Compound & Symmetry & Case & Method & Remark & Result \\
\hline
interstitial Si near the interface of HfO2/SiO2 on Si(001) & - & 2.2 Å into the amorphous SiO2 from interface 2, the first interface of SiO2 with HfO2, bonded to 4 O at charge +2, bonded to 2 O at charge 0 & HSE06 hybrid DFT & one site in one model; one charge is only metastable; includes a wider rearrangement of the stack; the defect moves or rebonds away from this site; not converged with the cell's size; its depth differs with its charge; this method missed its lab check; includes rebonding & mass-weighted structural difference between the equilibrium geometries in charge states +2 and +1 36.1 amu^½ Å \\
SiH$_{3}$CH$_{3}$(ads) → CH$_{3}$(ads) + SiH$_{3}$(ads) on Si-terminated WSi$_{2}$(112) (tetragonal phase) precovered with 4.0×10¹⁴ N(CH$_{3}$)$_{2}$ per cm² & - & 1.24 nm² surface supercell & optB88-vdW//rev-vdW-DF2 & not checked against measurements & reaction energy with each species adsorbed separately -0.44 eV \\
a-InGaZnO (In:Ga:Zn = 2:3:1) & - & O atom (bonded to 3 Ga; 3.01 Å from the defect) at an O vacancy holding one H (charge +1; as H on metal; the missing O was bonded to 2 In and 2 Ga; nearest metals Ga at 1.9 Å, Ga at 2.2 Å, In at 2.4 Å, In at 2.4 Å and Zn at 3.5 Å) & HSE06 on r²SCAN geometries & such values missed their lab check; a learned potential made the glass & ¹⁷O quadrupolar coupling constant C_Q 5.50 MHz \\
beta-Ga2O3 & C2/m & Be on Ga's site next to a vacancy of Ga, charge -1, spin 1/2, on the Ga site with 4 O at a mean 1.84 Å and the Ga site with 6 O at a mean 2.00 Å, about C1 symmetry & HSE06 hybrid DFT & this charge is never the stable one; the ground state is unsure & N↑ − N↓ summed over all Be atoms 0.00 electrons; N↑ − N↓ summed over all Ga atoms 0.00 electrons; N↑ − N↓ summed over all O atoms 1.00 electrons \\
hexagonal La2O3 & P-3m1 & Hf on La's site next to N on O's site, charge 0, on the O site with 4 La at 2.37 to 2.45 Å, atom: N with 1 Hf at 1.96 Å and 3 La at 2.39 Å, part of the defect & HSE06 ΔSCF on r²SCAN geometries & such values missed their lab check & N 1s core-level shift with respect to N_O in the -1 charge state 0.87 eV \\
cluster of 5 Ag atoms on the clean rutile TiO$_{2}$(110) surface & - & lowest in energy among the flat-lying isomers & r²SCAN+rVV10 & depends on the slab's thickness & shortest Ag-Ag distance in the cluster 2.64 angstrom; shortest adsorbate–O(surface) distance 2.33 angstrom; overall charge state of the cluster from Bader charge analysis 0.90 e; total Hirshfeld spin moment of the cluster 0.0 Bohr magnetons; cluster adhesion energy referenced to the unrelaxed gas-phase cluster in its supported shape (positive means bound) 4.33 eV \\
clean TiN(100) & - & surface Ti atom (bonded to 5 N, and to C of the adsorbate; 0.2 Å above the adsorbate-free surface's top heavy atom) beside the adsorbed product of the step InMe3 → InMe2* + Me*, adsorbate coverage of 0.86 per nm² & r²SCAN+rVV10 & the product may have lower forms & smallest bonded Ti–N distance 2.11 angstrom; maximum Ti–N bond length 2.30 angstrom; d(Ti–C_ads) 2.14 angstrom \\
hydroxylated rutile SnO$_{2}$(110) with 4.7 terminal and 4.7 bridging OH groups per nm² & - & reaction O-H* + InCp → O-In* + CpH (first ligand exchange), surface cell area 1.29 nm² & r²SCAN+rVV10 & not checked against measurements; a bond of the adsorbed molecule has already changed; sensitive to the slab's thickness & adsorption energy before reaction (negative if bound) -1.29 eV \\
CH$_{3}$OH* + I* → CH$_{3}$O* + HI* on Mo(321) (5.4 I/nm² precoverage) & - & 1.11 nm² surface supercell & harmonic transition-state theory on RPBE//rev-vdW-DF2 & - & common logarithm of the rate constant of the forward reaction in s⁻¹ per site, at 200 °C and unit coverages 8.4; common logarithm of the rate constant of the forward reaction in s⁻¹ per site, at 300 °C and unit coverages 9.2; common logarithm of the rate constant of the forward reaction in s⁻¹ per site, at 400 °C and unit coverages 9.8; base-10 logarithm of the per-site reverse rate constant in s⁻¹ at 300 °C and unit coverages 5.3 \\
LaF$_{3}$ (0001) & - & reaction La(tfac)3* → La vacancy + La(tfac)3(g) (tfac = trifluoroacetylacetonate) at a top La atom (originally bonded to 9 F), surface unit cell of 1.33 nm² & r²SCAN+rVV10 & not checked against measurements; a state may be metastable & etch product desorption energy 5.16 eV \\
Cd-substituted wurtzite ZnO (8.33% cation-site substitution) & - & (0001) film, +2% epitaxial strain, one Zn$_{44}$Cd$_{4}$O$_{48}$ SQS supercell & r²SCAN+rVV10 & - & mean Z* of Zn normal to the c axis 2.13 e; mean Z*$_{33}$ of Zn (3 ∥ c) 2.13 e; mean Z* of Cd normal to the c axis 2.22 e; mean Z*$_{33}$ of Cd (3 ∥ c) 2.24 e; mean Z* of O normal to the c axis -2.14 e; mean Z*$_{33}$ of O (3 ∥ c) -2.14 e \\
BaZrO$_{3}$ & Pm$\bar{3}$m & cubic perovskite structure, stretched along [100] with the remaining stresses relaxed to zero & r2SCAN meta-GGA & past the first instability in r2SCAN & smallest zirconium–oxygen separation at maximum stress between atoms that were neighbours at zero strain 2.03 angstrom; maximum Zr–O bond length at peak stress (bonds as defined in the unstrained crystal) 2.58 angstrom; smallest barium–oxygen separation at maximum stress between atoms that were neighbours at zero strain 2.88 angstrom; maximum Ba–O bond length at peak stress (bonds as defined in the unstrained crystal) 3.28 angstrom \\
initially adsorbate-free CoSi$_{2}$(111) with an outermost Si-Co-Si trilayer, bearing 16.4 adsorbed Cl atoms per nm² & - & removal of one surface atom as Co(g), surface unit cell of 1.10 nm² & rev-vdW-DF2//r²SCAN+rVV10 & not checked against measurements; a rebuilt layer, which a real surface needn't reach; an upper bound; r2SCAN+rVV10's magnetism here may be an artefact & energy cost of removal at the easiest site found, with any ligands abstracted from the surface 6.00 eV \\
bare Cu2O(111) & - & surface Cu atom (bonded to O, and to Cl of the adsorbate; 0.7 Å below the adsorbate-free surface's top heavy atom) beside reacted SiHCl3 (split into Cl2HSi (on Cu and O) and Cl (on Cu)), coverage 0.81 per nm² & PBEsol ΔSCF on r²SCAN+rVV10 geometries & its lab check passed, but had no case like this; another termination may be more stable; the surface is metastable, as it has a lower form; includes a rearrangement of the slab; other products may be lower; less sure for a transition metal in a compound & Cu 2p3/2 core-level shift with respect to the substrate line 0.32 eV \\
amorphous In-Ga-Zn oxide (In:Ga:Zn = 3:1:1) & - & O atom (bonded to 4 In; 2.41 Å from the defect) at an O vacancy with one H 3.4 Å away (charge -1; as H on metal; the missing O was bonded to 2 In, 1 Ga and 1 Zn; the metals nearest to the vacant site are In at 1.9 Å, In at 1.9 Å, In at 2.5 Å, Zn at 2.5 Å and Ga at 3.3 Å) & LAK on r²SCAN geometries & such values missed their lab check; a learned potential made the glass; metals trap two of the electrons, and in HSE06 such forms are almost never as stable as charge +1 & ¹⁷O quadrupolar coupling constant C_Q 1.43 MHz \\
RuAl & Pm$\bar{3}$m & randomly distributed substitutional Ta on Al sites, concentration 24% on the aluminum sublattice, 11.8 per 100 sites overall & r²SCAN on PBEsol geometries & - & DOS at E$_{F}$ 0.50 states/(eV atom) \\
vapor-phase conversion of Hf(CH$_{3}$O)$_{2}$(CH$_{3}$)$_{2}$ and Al(CH$_{3}$)$_{3}$ into Hf(CH$_{3}$O)(CH$_{3}$)$_{3}$ and Al(CH$_{3}$O)(CH$_{3}$)$_{2}$ by exchange of ligands & - & - & r²SCAN-D4//ωB97X-D3(BJ) & not checked against measurements & 298 K reaction enthalpy 47.5 kJ mol⁻¹ \\
polar orthorhombic Hf$_{0.5}$Zr$_{0.5}$O$_{2}$ (space group Pca2_1) with 3.12% of the cations replaced by Ba and 3.12% by W & - & zero external stress, single Hf$_{15}$Zr$_{15}$BaWO$_{64}$ SQS cell, concerted ferroelectric switching by O migration across the cation layers via Pbcm & r2SCAN meta-GGA & the same calculation in r2SCAN+rVV10 missed its lab check; real films switch at far lower fields & homogeneous-switching coercive field from the path's steepest slope, forward 16.1 MV/cm; intrinsic switching field from the maximum slope of the energy path, backward 17.7 MV/cm \\
α-cristobalite SiO$_{2}$(101) with a single-silanol density of 4.9 nm⁻² & - & band of the O-H stretch of hydrogen-bonded OH bonded to Si (the higher in wavenumber of 2 such; one mode per cell) at the reacting site after the step Hf-O-H* + ZnEt2 → Hf-O-ZnEt* + C2H6 (earlier: HfCl4 binds at O-H and loses Cl as HCl, then H2O replaces the grafted group's Cl with OH, releasing HCl (three times)), 1.6 nm² supercell & DFT (PBEsol) & another conformer than in r2SCAN+rVV10; the product may have lower forms & average length of the stretching bonds 1.004 angstrom \\
slab model of the monoclinic ZrO$_{2}$ (001) surface (P21/c, free-standing, 6 cation layers) & - & (2×1) slab cell, clean, 1 La-for-Zr and 1 F-for-O substitutions per 54 Å² surface unit cell, dopants in the subsurface cation layer (second from the surface) & PBEsol on r²SCAN+rVV10 geometries & the same calculation in r2SCAN+rVV10 missed its lab check & dopant segregation energy (mid-film reference, negative when segregation is favored) -0.399 eV per La \\
a-InGaZnO (In:Ga:Zn = 2:1:2) & - & O atom (bonded to 1 In, 1 Ga and 1 Zn; to 2 In and 1 Ga without the defect; 2.50 Å from the defect) at interstitial H (charge -1; as a hydroxyl; nearest metals Zn at 2.3 Å, Zn at 2.4 Å, In at 2.4 Å, Zn at 2.5 Å and Ga at 3.3 Å) & HSE06 on r²SCAN geometries & such values missed their lab check; a learned potential made the glass; it may ionize in a larger cell; metals trap two of the electrons, and in HSE06 such forms are almost never as stable as charge +1 & ¹⁷O quadrupolar coupling constant C_Q 4.74 MHz \\
hexagonal GaN & - & $\mathrm{B_{Ga}}$-$\mathrm{O_{N}}$, charge +1, Cs symmetry, local vibrational mode: the 4th highest of 10, in a phonon gap & r2SCAN meta-GGA & its lab check passed, but had no case like this & change in harmonic vibrational frequency upon ¹⁸O labeling of the ¹⁶O atom of the defect -16.3 cm-1 \\
the reaction MoBr4* → MoBr3* + Br* on Si-terminated tetragonal MoSi2(112) precovered with 8.1 Cl per nm² & - & 1.24 nm² cell & optB88-vdW//rev-vdW-DF2 & the same calculation in rev-vdW-DF2 missed its lab check on clean surfaces' barriers; the layer has a lower arrangement that the search missed; the saddle has no imaginary mode on a rigid slab; the surface itself rearranges; the layer rearranges into a higher form than its reference, and a lower one may exist; may include a further rebuilding of the surface & TS energy vs. gas-phase reactant 0.85 eV \\
melt-quenched amorphous InGaZnO$_{4}$ (quench rate 270 K/ps) & - & O atom (neighbours Ga at 1.92 Å (which has 4 O), Zn at 2.16 Å (4 O), In at 2.16 Å (6 O), In at 2.23 Å (5 O); 1.53 Å from the defect) at an O vacancy (charge +2; the missing O was bonded to 1 In and 2 Ga; nearest metals Ga at 2.0 Å, In at 2.1 Å, In at 2.8 Å, Ga at 3.0 Å and Ga at 3.1 Å), 1 eV broadening, energies calibrated against the measured ZnO peak & LAK with a full core hole on r²SCAN geometries & not checked against measurements; a learned potential made the glass & peak absorption cross section at the oxygen K edge (1st peak out of 2) 1.20 Mb; O K-edge XAS peak cross-section (peak 2 of 2) 0.87 Mb \\